First-principles data

tetragonal CdSc2S4 (I-4) | PBE0 | calculated smallest direct gap 4.587 eV; vs observed: CdSc2S4 (spinel, Fd-3m): optical gap 2.3 eV (optical absorption)
monoclinic ordered In0.5Ga0.25Al0.25P (Pm) | DFT-HSE06 | calculated smallest direct gap 1.930 eV
trigonal ordered GaTe0.25Se0.75 (P3m1), -3% (0001) biaxial strain, out-of-plane dimension fixed | PBE0@PBE | calculated smallest direct gap 2.136 eV
trigonal ordered Ge0.5Si0.5P (P3m1), at a pressure of 1 GPa | GLLB-SC | calculated smallest direct gap 1.687 eV